First-principles data

Formula  Space group  System  Theory  Result  experiment
Nb4Fe3Ge  #229  -  DFT (r2SCAN)  volumetric mass density 8.34 g/cm³; decomposition energy ΔEd (compound minus competing phases) 171 meV/atom; crystal binding energy relative to isolated atoms 5.49 eV atom⁻¹; Fermi-level density of states 0.72 per eV per atom  -
MnZr3N5  #12  -  DFT (r2SCAN)  volumetric mass density 6.35 g/cm³; decomposition energy ΔEd (compound minus competing phases) 37 meV/atom; crystal binding energy relative to isolated atoms 6.41 eV atom⁻¹; Fermi-level density of states 0.09 per eV per atom  -
MnS2  #11  -  vdW-DF3-opt2  maximum atomic magnetic moment μ_max 2.01 μB; saturation magnetisation μ_0M_s 0.00 T; abs((N_↑ − N_↓)/(N_↑ + N_↓)) at EF 0.00 %; energy gain of the FM state over the most stable alternative spin configuration -67 meV per magnetic atom  MnS2 (pyrite, Pa-3): ordered moment = 5 μB (for Mn)
La2Be2GeSi  #186  -  DFT (PBEsol)  net magnetization 0.0 μB per atom  -
TeSe2  #164  orbitals: Se Te  r2SCAN+D4  exfoliation energy per unit area 17.7 meV Å⁻²; Se s-projected share of the highest occupied states of the isolated monolayer 0.00 %; Se p contribution to the monolayer valence band maximum 85 %; Te s-projected share of the highest occupied states of the isolated monolayer 13 %; Te p contribution to the monolayer valence band maximum 0.00 %; monolayer CBM Se(s) fraction 12 %  -
Mg2Sc2Te5  #8  -  DFT (r2SCAN)  E_f -1.2 eV atom⁻¹  -
SnMoN2  Pbca  -  r2SCAN+rVV10  volumetric mass density 7.19 g/cm³; decomposition energy ΔEd (compound minus competing phases) 39 meV/atom; crystal binding energy relative to isolated atoms 5.10 eV atom⁻¹; Fermi-level density of states 0.03 per eV per atom  -
YCr2Mo5O12  #146  -  r2SCAN+U  computed direct gap Eg^dir 2.71 eV  -